Compound	Space group	Theory	K$_{0}$ [GPa]
Cs₂RbKCl₄	P2/m	DFT (PBEsol)	16
MoPdTi$_{2}$	P4/mmm	DFT (PBEsol)	179